DFT results

[r2SCAN] Th segregated at the Σ7 (321)[-111] symmetric tilt grain boundary in fcc Ir, Ir substitutional site, 2.0 Å off the boundary plane, 1 solute/0.83 nm² (remark: this method missed its lab check): segregation energy from substitutional solution in bulk iridium (negative when the solute is bound) = -1.81 eV